α-cristobalite SiO2(101) (4.9 single silanols per nm²) with adsorbed CrO2Cl2, associative (non-dissociative) adsorption at 0.61 nm⁻² / RPBE-D3//r²SCAN+rVV10 (remark: the same calculation in r2SCAN+rVV10 missed its lab check) / E_slab+ads − E_slab − E_ads,free: -0.41 eV